Calculated properties

According to DFT-r2SCAN, La4GeP2 (space group #122) has a spectral width of the hyperbolic region of 0.00 eV, a C* of 10, a lightness L* of 64, a CIE a* of 5, a CIELAB b* of -8 and a smallest eigenvalue of the plasma frequency tensor of 1.88 eV.
At the DFT-r2SCAN level, SrYCu10 (space group #47) shows a spectral width of the hyperbolic region of 0.00 eV, a C* of 8, a lightness L* of 81.8, a CIE a* of 3, a CIELAB b* of 7 and a smallest eigenvalue of the plasma frequency tensor of 3.89 eV.
At the DFT-r2SCAN level, TiHg (space group #123) shows a spectral width of the hyperbolic region of 0.00 eV, a C* of 5, a lightness L* of 76, a CIE a* of -2, a CIELAB b* of 5 and a smallest eigenvalue of the plasma frequency tensor of 3.44 eV.
According to DFT-r2SCAN, ZnMn2Te4 (space group #227) has a spectral width of the hyperbolic region of 0.00 eV, a C* of 1, a lightness L* of 59, a CIE a* of -1, a CIELAB b* of -1 and a smallest eigenvalue of the plasma frequency tensor of 2.35 eV.
According to DFT-r2SCAN, RuNbO4 (space group #109) has a spectral width of the hyperbolic region of 0.00 eV, a C* of 2, a lightness L* of 62, a CIE a* of 2, a CIELAB b* of -1 and a solar absorption efficiency of a flat surface of 70 %.
According to DFT-r2SCAN, HfW7 (space group #123) has a spectral width of the hyperbolic region of 0.00 eV, a C* of 3, a lightness L* of 79, a CIE a* of 2, a CIELAB b* of 2 and a smallest eigenvalue of the plasma frequency tensor of 6.06 eV.
At the DFT-r2SCAN level, Fe5Ge2B (space group I4/mcm) shows a spectral width of the hyperbolic region of 0.00 eV, a C* of 5, a lightness L* of 79, a CIE a* of 1, a CIELAB b* of 5 and a smallest eigenvalue of the plasma frequency tensor of 2.82 eV.
According to DFT-r2SCAN, Nb2Cr2C3 (space group #12) has a spectral width of the hyperbolic region of 0.00 eV, a C* of 3, a lightness L* of 77, a CIE a* of 0.00, a CIELAB b* of 3 and a smallest eigenvalue of the plasma frequency tensor of 2.59 eV.
According to DFT-r2SCAN, Rh13Pt3 (space group #38) has a spectral width of the hyperbolic region of 0.00 eV, a C* of 3, a lightness L* of 92, a CIE a* of 0.00, a CIELAB b* of 3 and a smallest eigenvalue of the plasma frequency tensor of 7.11 eV.
According to DFT-r2SCAN, Nb5Bi (space group Cmmm) has a spectral width of the hyperbolic region of 0.00 eV, a C* of 4, a lightness L* of 79, a CIE a* of 2, a CIELAB b* of 4 and a smallest eigenvalue of the plasma frequency tensor of 3.05 eV.
According to r2SCAN+rVV10, Ba12Ga3O4 (space group #204) has a spectral width of the hyperbolic region of 0.00 eV, a C* of 2, a lightness L* of 69, a CIE a* of 1, a CIELAB b* of -2 and a smallest eigenvalue of the plasma frequency tensor of 1.70 eV.
According to r2SCAN+rVV10, YNiGe2 (space group #63) has a spectral width of the hyperbolic region of 0.00 eV, a C* of 1, a lightness L* of 75, a CIE a* of 1, a CIELAB b* of 0.0 and a smallest eigenvalue of the plasma frequency tensor of 3.64 eV.
At the DFT-r2SCAN level, ScV2Al4 (space group #139) shows a spectral width of the hyperbolic region of 0.00 eV, a C* of 8, a lightness L* of 79, a CIE a* of -5, a CIELAB b* of 6 and a smallest eigenvalue of the plasma frequency tensor of 1.86 eV.
According to DFT-r2SCAN, Bi5Cu4S10 (space group #12) has a spectral width of the hyperbolic region of 0.17 eV, a C* of 3, a lightness L* of 69.2, a CIE a* of 0.00, a CIELAB b* of -3 and a smallest eigenvalue of the plasma frequency tensor of 0.47 eV.
According to r2SCAN+rVV10, SrZnBi2 (space group #139) has a spectral width of the hyperbolic region of 1.12 eV, a C* of 13, a lightness L* of 71, a CIE a* of -2, a CIELAB b* of -12 and a smallest eigenvalue of the plasma frequency tensor of 0.71 eV.
According to DFT-r2SCAN, TiCrAs (space group #189) has a spectral width of the hyperbolic region of 0.00 eV, a C* of 2, a lightness L* of 78.4, a CIE a* of 1, a CIELAB b* of 1 and a smallest eigenvalue of the plasma frequency tensor of 1.64 eV.